{"compound": "clean Si(001)-(2×1) surface", "system": "band of the bend of GeH bonded to three Si (2 modes per cell) at the reacting site after the step SiH4(g) → SiH3* + H* (at neighbouring atoms of two dimers in one row (bare Ge and bare Ge)), lateral cell size 2.4 nm²", "method": "GGA-PBEsol", "remark": "not checked against measurements; the product may have lower forms", "IR band intensity per simulation cell (electric field along the surface normal) [km/mol]": 0.0}
{"compound": "a-SiO2 with 4.1 surface OH sites per nm²", "system": "band of the bend of OH bonded to Si (the highest in wavenumber of 4 such; one mode per cell) at the reacting site before the step O-H* + HfCl4 → O-HfCl3* + HCl, lateral cell size 1.5 nm²", "method": "rev-vdW-DF2", "remark": "not checked against measurements; one small patch, and a learned potential made the glass", "IR band intensity per simulation cell (electric field along the surface normal) [km/mol]": 12}
{"compound": "fluorinated wurtzite ZnO(10-10), with 11.9 F per nm²", "system": "band of the antisymmetric Zn-F stretch of F bonded to two Zn (mixed with the antisymmetric Zn-O stretch of O bonded to four Zn; the lower in wavenumber of 2 such; 4 modes per cell), lateral cell size 1.3 nm²", "method": "rev-vdW-DF2", "remark": "not checked against measurements; less sure, as it couples to atoms that were held", "IR band intensity per simulation cell (electric field along the surface normal) [km/mol]": 0.2}
{"compound": "hydroxylated m-HfO2(-111) with 2.3 terminal and 2.3 bridging OH groups per nm²", "system": "band of the O-H stretch of OH bonded to two Hf (one mode per cell) at the reacting site after the step OH* + CF3COOH → O2CCF3* + H2O, lateral cell size 1.3 nm²", "method": "r2SCAN+rVV10", "remark": "not checked against measurements; the product may have lower forms", "IR band intensity per simulation cell (electric field along the surface normal) [km/mol]": 23}
{"compound": "OH-terminated α-Al2O3(0001) with 15.3 bridging OH nm⁻²", "system": "band of the antisymmetric C-H stretch of CH3 bonded to Si (6 modes per cell) at the reacting site after the step O-H* + SiMe3(NMe2) → O-SiMe3* + HNMe2, lateral cell size 1.4 nm²", "method": "rev-vdW-DF2", "remark": "not checked against measurements; the product may have lower forms", "IR band intensity per simulation cell (electric field along the surface normal) [km/mol]": 32}
{"compound": "β-Si3N4(0001) (NH2: 6.0 nm⁻², NH: 6.0 nm⁻²)", "system": "band of the symmetric N-H stretch of weakly hydrogen-bonded NH2 bonded to Si (one mode per cell) at the reacting site after the step N-H* + SiMe2(NMe2)2 → N-SiMe2(NMe2)* + HNMe2, lateral cell size 1.5 nm²", "method": "GGA-PBEsol", "remark": "not checked against measurements; the product may have lower forms", "IR band intensity per simulation cell (electric field along the surface normal) [km/mol]": 33}
{"compound": "bare Ru(0001)", "system": "band of the rock of CH3 bonded to N (the 2nd highest in wavenumber of 3 such; one mode per cell) at the reacting site before the step NMe2* + H* → HNMe2 (earlier: HNMe2 dissociates at a bond to H), 1.0 nm² cell", "method": "r2SCAN+rVV10", "remark": "not checked against measurements", "IR band intensity per simulation cell (electric field along the surface normal) [km/mol]": 0.6}
{"compound": "otherwise H-terminated Ge(110)", "system": "band of the Si-H stretch of SiH2 bonded to C and Ge (2 modes per cell) at the reacting site after the step SiH3CH3(g) → SiH2CH3* + H* (at two bonded surface atoms (bare Ge and bare Ge)), lateral cell size 1.4 nm²", "method": "r2SCAN+rVV10", "remark": "not checked against measurements; this method's intensities are noisy on Si and Ge, and weak ones by twofold or more; the product may have lower forms", "IR band intensity per simulation cell (electric field along the surface normal) [km/mol]": 3.0}
{"compound": "AlN(0001) surface with 75% of the surface Al sites terminated by OH and 25% by H2O", "system": "band of the scissor of OH2 bonded to Al (the lower in wavenumber of 2 such; 2 modes per cell), lateral cell size 1.0 nm²", "method": "r2SCAN+rVV10", "remark": "not checked against measurements; the slab has an unscreened polarization field; noisy force constants", "IR band intensity per simulation cell (electric field along the surface normal) [km/mol]": 32}